First-principles data

* an O vacancy with added NH near the interface of amorphous La2O3 on amorphous SiO2, 0.5 Å into the amorphous La2O3 from interface 1: r²SCAN (remark: one site in one model; the glass itself may hold the carrier; the passivant doesn't stay bonded at the defect; an unsure charge correction; its depth differs with its charge; the same calculation in HSE06 missed its lab check) Fermi level above the amorphous La<sub>2</sub>O<sub>3</sub> VBM at which charge states +3 and 0 have equal formation energy 0.89 eV
* α-cristobalite SiO<sub>2</sub>(101) surface with 4.9 single silanol groups per nm², band of the symmetric Hf-O stretch of O bonded to C and Hf (mixed with the O-C stretch of CH3 bonded to O; one mode per cell) at the reacting site before the step O-Hf(OMe)3* + H2O → O-Hf(OH)(OMe)2* + MeOH (earlier: Hf(OMe)4 monomer binds at O-H and loses OMe as MeOH), cell covering 1.6 square nanometres: PBEsol (remark: not checked against measurements; less sure, as it couples to atoms that were held) IR intensity per cell from the dynamic dipole normal to the surface 20 km/mol
* C in fcc Cu: grain-boundary diffusion, Σ9 (221)[1-10] symmetric tilt: RPBE (remark: the same calculation in r2SCAN missed its lab check) energy penalty for substitutional occupancy by C relative to its most stable state there 0.53 eV, energy of interstitial C above the most favourable C configuration there 0.00 eV
* aqueous-phase reaction between CH<sub>3</sub>C(O)OOH and Si(OH)<sub>2</sub>(CH<sub>3</sub>)(OSiH<sub>3</sub>) forming CH<sub>3</sub>COOH and Si(OH)<sub>2</sub>(OCH<sub>3</sub>)(OSiH<sub>3</sub>), undissociated species, c = 1 mol/L, pure H2O as implicit solvent only: r²SCAN-D4/SMD//B3LYP-D4 (remark: checked against only a few measurements) Gibbs free energy of reaction at 25 °C -317.3 kJ mol⁻¹
* HfZrO4 (Pc), Sc on Hf's site next to Y on Zr's site, polar orthorhombic phase, Hf and Zr in alternate (001) planes, charge -1, spin 1/2, about C1 symmetry, nucleus: Zr with 7 O at 1.99 to 2.27 Å, 3.13 Å from the atom with the most spin: HSE06 (remark: this charge is never the stable one; the isotropic part is numerically unsure by about 3 MHz; the isotropic part lacks core polarization) isotropic ⁹¹Zr HFCC 2.34 MHz
* the reaction Ni(acac)2* → Ni(acac)* + acac* on Al/Ni-terminated NiAl(110) precovered with 4.9 C2H5 per nm², 1.64 nm² cell, acac: acetylacetonate: optB88-vdW//rev-vdW-DF2 (remark: the same calculation in rev-vdW-DF2 missed its lab check on clean surfaces' barriers; the layer rearranges into a higher form than its reference, and a lower one may exist; getting through the layer probably has a higher barrier; DFT didn't follow the whole path; it binds differently on the clean surface; the clean surface's value is doubtful) change in apparent activation energy relative to the clean surface, both measured from the gas phase 1.02 eV
* the reaction Ru(CH2CHCH2)2(cod)* → Ru(CH2CHCH2)(cod)* + CH2CHCH2* on Ru(0001) precovered with 7.5 O per nm², 1.59 nm² cell, cod: 1,5-cyclooctadiene: optB88-vdW//rev-vdW-DF2 (remark: the same calculation in rev-vdW-DF2 missed its lab check on clean surfaces' barriers; the saddle is mainly another motion than the bond's breaking) barrier height from the adsorbed reactant to the transition state 1.14 eV
* amorphous Ga-Zn-O with Ga:Zn = 1:5, Zn atom (bonded to 4 O; 3.60 Å from the defect) at interstitial H (charge +1; as a hydroxyl; nearest metals Zn at 2.4 Å, Zn at 2.6 Å, Zn at 3.1 Å, Ga at 3.1 Å and Zn at 3.1 Å): r²SCAN (remark: not checked against measurements; a learned potential made the glass; without the cell's charged background, about 0.2 eV higher per unit of positive charge; with the core hole its sign may differ) initial-state zinc 1s core-electron binding energy minus its mean value in the film without defects -0.11 eV, Zn 1s BE shift (initial state only, same atom, defective minus pristine) 0.04 eV
* Ni<sub>2</sub>Si (nickel silicide) (Pnma), Y on the Ni site, most stable of the symmetry-inequivalent sites, chemical-potential limits from the pure elements or the onset of spontaneous vacancies, other compounds neglected: RPBE on r²SCAN geometries (remark: not checked against measurements) heat of solution of bulk yttrium at the Ni-rich limit 1.72 eV, heat of solution of bulk yttrium at the Si-rich limit 0.94 eV
* reaction Ru(dmbd)* → Ru* + dmbd* on Al/Ru-terminated RuAl(110), dmbd: 2,3-dimethylbutadiene: rev-vdW-DF2 (remark: this method missed its lab check; a much lower path may exist; DFT didn't follow the whole path) barrier height from the adsorbed reactant to the transition state 1.15 eV
* polar orthorhombic (Pca21) HfO<sub>2</sub> with Al on 12.5% of the cation sites and Mo on 6.25% of the cation sites, no applied stress, one SQS realization with cell contents Hf<sub>26</sub>Al<sub>4</sub>Mo<sub>2</sub>O<sub>64</sub>: r²SCAN (remark: not checked against measurements) ⟨ε<sub>∞</sub>⟩ 4.73
* sinoite (Si<sub>2</sub>ON<sub>2</sub>), Bi on the Si site: r²SCAN Q<sub>Bader</sub>(Bi), q = -3 1.10 e